DFT results

We ran r2SCAN+D3(BJ)-ATM on La3Lu3Bi2O6 (Cm, No. 8) and found that its mixing energy relative to La3BiO3 and Lu3BiO3 in the C2/m structure is 38.14 meV atom⁻¹.
We ran hybrid DFT (HSE06) on LaLu5Bi2O6 (Cm, No. 8) (remark: doubtful: the cell and its end members may not have kept one structure) and found that its mixing energy relative to La3BiO3 and Lu3BiO3 in the C2/m structure is 23.88 meV atom⁻¹.